DFT results

At the BEEF-vdW level, CoNb in P63/mmc, hexagonal shows a calculated E_g of 0.00 eV. At the PET-MAD-S 1.6 (machine-learned potential) level, a substitutional Ag impurity at the Ir site (site 1 of 2) in Al2CuIr2MnZr2 in P-4m2, tetragonal (1 out of 8) shows a substitution energy E_sub of 2.45 eV. According to mTASK, a substitutional Bi impurity at the Hf site (site 4 of 4) in TaHf4Se5Te5 in P3m1, trigonal (1 out of 12) has an electronic DOS in a window of about ±0.4 eV centered on the Fermi energy of 0.208 states/eV per atom. At the PET-OMat-S (machine-learned potential) level, Ag2SrGeSi(100) surface in I4mm, tetragonal (4.4 Å thick layer) shows a surface energy per unit area of 0.78 J/m2.